Task: estimate the r2SCAN on HSE06 geometries result for the Tc<sub>Sn</sub> defect in rutile tin dioxide in P4<sub>2</sub>/mnm (charge 0, spin 3/2, about D2h symmetry, nucleus: Sn with 6 O at 2.06 to 2.07 Å, 3.19 Å from the atom with the most spin, mean of 2 alike) (remark: the isotropic part lacks core polarization).
Answer: isotropic ¹¹⁹Sn hyperfine coupling a -221 MHz and axial ¹¹⁹Sn hyperfine coupling b (A∥ = a + 2b) -3.90 MHz